In2SeMoO8 (No. 65) / SOGGA11 / E_f: -1.00 eV/atom
VFeCoZn (F-43m) / SevenNet-l3i5 (machine-learned potential) / E_f: -0.15 eV/atom
LiK2AlCl6 (No. 225) / PBEsol / static ε_r: 12.9
TaV3Si2C2 (No. 156) / PBEsol / E_f: -0.61 eV/atom
Cd3S2Te (No. 160) / PBEsol (remark: without LO-TO splitting) / top zone-centre optical mode: 285 cm^-1
MgHg4SeTe4 (No. 44), at 1 GPa / LDA / atomic volume: 31.7 Å3/atom
Fr2KLuI6 (No. 225) / PET-MAD-S 1.6 (machine-learned potential) / atomic volume: 50.6 Å3/atom
Ti4TaNbMo6 (No. 8) / PBEsol / longitudinal sound speed in the polycrystalline material: 5.669 km/s / aggregate shear-wave velocity V_S: 2.725 km/s / θ_D from the mean sound velocity: 363.7 K